Computed values

We ran BEEF-vdW on rescaled rev-vdW-DF2 geometries on Sc in place of one Al atom in the top plane of the Al-terminated Al3Ti(110) surface (remark: the same calculation in rev-vdW-DF2 missed its lab check on pure metals) and found that its E_sub (Sc replacing Al, solid Sc and Al as references) is 0.35 eV and its energy of segregation from the corresponding site 5.4 Å deep to this site (negative if favorable) is -0.69 eV.

We ran r²SCAN+rVV10 on rescaled rev-vdW-DF2 geometries on Ag substituting for one Mo atom at a depth of 2.5 Å in Mo(111) (remark: the same calculation in rev-vdW-DF2 missed its lab check on pure metals) and found that its E_sub (Ag replacing Mo, solid Ag and Mo as references) is 2.39 eV and its energy of segregation from the corresponding site 5.2 Å deep to this site (negative if favorable) is 0.04 eV.

We ran BEEF-vdW on rescaled rev-vdW-DF2 geometries on Rh substituting for one Al atom at a depth of 5.8 Å in Al-terminated RuAl(100) (remark: the same calculation in rev-vdW-DF2 missed its lab check on pure metals) and found that its E_sub (Rh replacing Al, solid Rh and Al as references) is 2.22 eV.

When Cu substituting for one Al atom at a depth of 5.7 Å in Al-terminated NiAl(100) is calculated with rev-vdW-DF2 (remark: this method missed its lab check on pure metals; the clean slab may be magnetic), the E_sub (Cu replacing Al, solid Cu and Al as references) is 1.07 eV.

When Mg substituting for one Sc atom at a depth of 2.6 Å in Sc-terminated ScSi(010) (axes c < a < b) is calculated with rev-vdW-DF2 (remark: this method missed its lab check on pure metals; run without spin, though it may be magnetic), the E_sub (Mg replacing Sc, solid Mg and Sc as references) is 1.75 eV.

When Ge in place of one Ti atom 4.2 Å below the Si-terminated C49-TiSi2(021) surface (axes a < c < b) is calculated with rev-vdW-DF2 (remark: this method missed its lab check on pure metals; the real surface would probably be partly covered by its own adatoms), the E_sub (Ge replacing Ti, solid Ge and Ti as references) is 4.68 eV.

We ran r²SCAN+rVV10 on rescaled rev-vdW-DF2 geometries on Mn in place of one Ru atom in the top plane of the stepped Ru(10-15) surface (remark: the same calculation in rev-vdW-DF2 missed its lab check on pure metals) and found that its substitutional formation energy referenced to a free Mn atom and solid Ru is -4.36 eV and its energy of segregation from the corresponding site 3.9 Å deep to this site (negative if favorable) is -0.89 eV.

We ran RPBE on rescaled rev-vdW-DF2 geometries on Pd substituting for one Rh atom at a depth of 1.8 Å in Rh(100) (remark: the same calculation in rev-vdW-DF2 missed its lab check on pure metals) and found that its E_sub (Pd replacing Rh, solid Pd and Rh as references) is 0.37 eV and its energy of segregation from the corresponding site 3.7 Å deep to this site (negative if favorable) is 0.09 eV.

We ran r²SCAN on Na on Ti's site in amorphous Ti38B25N37 (mean over sites) (remark: not checked against measurements; a learned potential made the glass) and found that its E_sub with μ_Na and μ_Ti set to the bulk elements is 2.55 eV.

When amorphous Ta75Si25 with one Ta atom replaced by K (mean over sites) is calculated with RPBE on r²SCAN geometries (remark: not checked against measurements; a learned potential made the glass), the E_sub with μ_K and μ_Ta set to the bulk elements is 6.13 eV.

When amorphous Ni55W45 with one W atom replaced by Li (mean over sites) is calculated with RPBE on r²SCAN geometries (remark: not checked against measurements; a learned potential made the glass; only 1 site gave a value), the E_sub with μ_Li and μ_W set to the bulk elements is 0.91 eV.

When Hf substituting for one Si atom in the outermost atomic layer of Si-terminated ZrSi2(021) (axes c < a < b) is calculated with rev-vdW-DF2 (remark: this method missed its lab check on pure metals), the E_sub (Hf replacing Si, solid Hf and Si as references) is 1.84 eV and the energy of segregation from the corresponding site 5.6 Å deep to this site (negative if favorable) is 0.24 eV.

We ran rev-vdW-DF2 on a single Ga impurity on a subsurface Ni site 3.4 Å deep in ferromagnetic Ni(100) (remark: this method missed its lab check on pure metals) and found that its ΔE for host + GaH3(g) → host with Ga replacing one Ni + 3/2 H2(g) + Ni(s, ferromagnetic) is -2.50 eV and its energy of segregation from the corresponding site 5.2 Å deep to this site (negative if favorable) is 0.03 eV.

We ran BEEF-vdW on rescaled rev-vdW-DF2 geometries on H in place of one Si atom in the top plane of the Co/Si-terminated CoSi2(110) surface (H sits at the side of the vacancy, whose formation is included) (remark: the same calculation in rev-vdW-DF2 missed its lab check on pure metals; metastable, as the impurity lies lower away from the site) and found that its defect formation energy of substitutional H at Si site, referenced to gaseous ½ H2 and elemental solid Si is 1.18 eV and its energy of segregation from the corresponding site 3.8 Å deep to this site (negative if favorable) is -0.82 eV.

We ran r²SCAN on amorphous Ru50Zr50 with one Ru atom replaced by Be (mean over sites) (remark: not checked against measurements; a learned potential made the glass) and found that its E_sub with μ_Be and μ_Ru set to the bulk elements is 0.34 eV.

When substitutional vanadium on an tantalum site in a-Ta40W35Si25 (mean over sites) is calculated with RPBE on r²SCAN geometries (remark: not checked against measurements; a learned potential made the glass; only 2 sites gave a value), the E_sub with μ_V and μ_Ta set to the bulk elements is -0.02 eV.

We ran PBEsol on r²SCAN geometries on amorphous Ru46W28N26 with one W atom replaced by Ta (mean over sites) (remark: not checked against measurements; a learned potential made the glass; only 2 sites gave a value) and found that its E_sub with μ_Ta and μ_W set to the bulk elements is -1.23 eV.

When stepped Ir(211) with one top-plane Ir atom replaced by Pd is calculated with r²SCAN+rVV10 on rescaled rev-vdW-DF2 geometries (remark: the same calculation in rev-vdW-DF2 missed its lab check on pure metals), the E_sub (Pd replacing Ir, solid Pd and Ir as references) is -0.62 eV and the energy of segregation from the corresponding site 4.6 Å deep to this site (negative if favorable) is -1.08 eV.

When Pd in place of one Si atom 3.2 Å below the Si-terminated Mo3Si(110) surface is calculated with BEEF-vdW on rescaled rev-vdW-DF2 geometries (remark: the same calculation in rev-vdW-DF2 missed its lab check on pure metals), the E_sub (Pd replacing Si, solid Pd and Si as references) is 1.51 eV.

When Ta on one N site 4.3 Å below the TiN(100) surface (Ta relaxes off the site) is calculated with rev-vdW-DF2 (remark: this method missed its lab check on pure metals), the substitutional formation energy of Ta on the N site relative to bulk Ta and NH3(g) − 3/2 H2 is 11.42 eV.

When amorphous TiN with one Ti atom replaced by Sb (mean over sites) is calculated with r²SCAN (remark: not checked against measurements; a learned potential made the glass), the E_sub with μ_Sb and μ_Ti set to the bulk elements is 5.41 eV.

When Nb substituting for one Pd atom at a depth of 4.5 Å in Pd(111) is calculated with r²SCAN+rVV10 on rescaled rev-vdW-DF2 geometries (remark: the same calculation in rev-vdW-DF2 missed its lab check on pure metals), the E_sub (Nb replacing Pd, solid Nb and Pd as references) is -2.99 eV.

We ran PBEsol on r²SCAN geometries on P on Ta's site in amorphous Ta40W35Si25 (mean over sites) (remark: not checked against measurements; a learned potential made the glass; only 2 sites gave a value) and found that its E_sub with μ_P and μ_Ta set to the bulk elements is 0.82 eV.

When V on Mo's site in amorphous Mo2C (mean over sites) is calculated with PBEsol on r²SCAN geometries (remark: not checked against measurements; a learned potential made the glass), the E_sub with μ_V and μ_Mo set to the bulk elements is -0.62 eV.

When S in place of one Ti atom 0.2 Å below the Si/Ti-terminated Ti5Si3(0001) surface (S relaxes off the site) is calculated with BEEF-vdW on rescaled rev-vdW-DF2 geometries (remark: the same calculation in rev-vdW-DF2 missed its lab check on pure metals), the energy to replace one titanium atom with sulfur, using gaseous H2S minus H2 as the source and solid titanium as the sink is -0.83 eV and the energy of segregation from the corresponding site 5.1 Å deep to this site (negative if favorable) is -1.42 eV.

When Sc in place of one Ta atom 1.3 Å below the Al-terminated Al3Ta(110) surface is calculated with r²SCAN+rVV10 on rescaled rev-vdW-DF2 geometries (remark: the same calculation in rev-vdW-DF2 missed its lab check on pure metals), the E_sub (Sc replacing Ta, solid Sc and Ta as references) is -0.15 eV and the energy of segregation from the corresponding site 4.0 Å deep to this site (negative if favorable) is -0.25 eV.

We ran r²SCAN+rVV10 on rescaled rev-vdW-DF2 geometries on Pd in place of one Mo atom 0.1 Å below the Mo/Si-terminated tetragonal MoSi2(110) surface (remark: the same calculation in rev-vdW-DF2 missed its lab check on pure metals) and found that its E_sub (Pd replacing Mo, solid Pd and Mo as references) is -0.87 eV and its energy of segregation from the corresponding site 4.6 Å deep to this site (negative if favorable) is -3.23 eV.

When In in place of one Si atom 3.4 Å below the Si/Ti-terminated TiSi(210) surface (axes b < c < a) is calculated with rev-vdW-DF2 (remark: this method missed its lab check on pure metals), the ΔE_sub (In from InH3(g) − 3/2 H2(g), Si to Si(s)) is 0.30 eV and the energy of segregation from the corresponding site 5.0 Å deep to this site (negative if favorable) is 0.14 eV.

We ran rev-vdW-DF2 on one palladium atom incorporated on the cobalt sublattice of CoAl at 2.1 Å below the Al/Co-terminated (110) face (remark: this method missed its lab check on pure metals) and found that its substitution energy of Pd for Co relative to solid Pd and ferromagnetic bulk Co is -0.45 eV and its energy of segregation from the corresponding site 4.1 Å deep to this site (negative if favorable) is -0.30 eV.

When Hf on Ti's site in amorphous Ti38B25N37 (mean over sites) is calculated with RPBE on r²SCAN geometries (remark: not checked against measurements; a learned potential made the glass), the E_sub with μ_Hf and μ_Ti set to the bulk elements is 0.33 eV.

We ran RPBE on rescaled rev-vdW-DF2 geometries on substitutional Pd at the Co site 0.9 Å below the Co/Si-terminated CoSi(100) surface (remark: the same calculation in rev-vdW-DF2 missed its lab check on pure metals; the clean slab may be magnetic) and found that its substitution energy of Pd for Co relative to solid Pd and ferromagnetic bulk Co is 0.09 eV.

We ran PBEsol on r²SCAN geometries on amorphous Ru37Ta37N26 with one Ru atom replaced by Li (mean over sites) (remark: not checked against measurements; a learned potential made the glass; only 2 sites gave a value) and found that its E_sub with μ_Li and μ_Ru set to the bulk elements is 0.58 eV.